Calculated properties

formula & symmetry & case & method & result \\
\hline
orthorhombic vanadium tantalum niobium oxide (VTa2NbO8) & Cmm2 & +2% biaxial strain in the (001) plane, other dimensions held & LDA & near-Fermi-level density of states (DOS, window half-width ≈ 0.4 eV) 0.456 states/eV per atom; spin polarization near EF 24.18 %; largest local magnetic moment (spin contribution) 2.006 Bohr magnetons \\
orthorhombic Ta2TiAl9 intermetallic & Fmmm & - & PBEsol & near-Fermi-level density of states (DOS, window half-width ≈ 0.4 eV) 0.272 states/eV per atom \\